DFT results

Task: estimate the LDA result for Ta3S2 (I4/mmm).
Answer: density of states within about 0.4 eV of the Fermi energy 0.522 states/eV per atom

Task: estimate the r2SCAN result for FeCo3Ga2 (P-3m1).
Answer: density of states within about 0.4 eV of the Fermi energy 0.437 states/eV per atom, spin polarization ratio near the Fermi energy -2.63 % and maximum site-projected spin moment 2.918 μB

Task: estimate the HSE06 result for Cr substituting for Nb in Nb3In (Pm-3n) (1 in 24) (remark: doubtful: the cell isn't fully relaxed).
Answer: density of states within about 0.4 eV of the Fermi energy 0.786 states/eV per atom, spin polarization ratio near the Fermi energy -1.09 %, net spin magnetic moment per cell 4.663 μB and maximum site-projected spin moment 3.865 μB

Task: estimate the HSE06 result for ZrNiCuAl (F-43m).
Answer: density of states within about 0.4 eV of the Fermi energy 0.323 states/eV per atom